GGA-PBEsol gives tetragonal Mg2CuAl (space group #99) a density of states within about 0.2 eV of the Fermi level of 0.350 states/eV per atom, a mean Fermi velocity of 9.936 10⁵ m/s, a shear modulus (Hill average) of 27.32 GPa, a Young's modulus (Hill average) of 71.27 GPa, an elastic constant C11 of 100.5 GPa and an elastic constant C12 of 34.85 GPa.

optB88-vdW predicts that monoclinic PtInF6 (space group #12) has a lowest optical phonon at the zone centre (negative if imaginary) of 62.64 cm⁻¹.

r²SCAN predicts that the cubic TaMn2Ge(110) surface (space group #225) (6.2 Å thick film) has a density of states within about 0.2 eV of the Fermi level of 0.495 states/eV per atom, a spin polarisation near the Fermi level of -5.06 % and a largest spin moment on one atom of 3.663 μB.

GGA-PBEsol gives a (100) film of ScAu8Ag2 (about 14 Å thick (on the ordered crystal's own axes), with Li for the outermost Ag) a work function of 3.65 eV.

GGA-PBEsol predicts that the tetragonal Rh4NiIn5(110) surface (space group #123) (8.8 Å thick film) has a work function of 4.63 eV.

AM05 predicts that the point defect Mn_Al (next to 6 Al and 8 Ru) in tetragonal Ru2Al3 (space group #139) (1/15 substitution) (remark: doubtful: it includes the strain energy of another functional's geometry) has a substitution energy of 1.33 eV.

LAK predicts that orthorhombic WCoPt2 (space group #63) (remark: doubtful: it includes the strain energy of another functional's geometry) has an energy of mixing from WCo3 and WPt3 in the P63/mmc structure of -119.5 meV/atom.

PET-OMAD-S+D3(BJ) (machine-learned potential) predicts that InClBr2 (space group C2) has a volume of 27.7 Å³ per atom.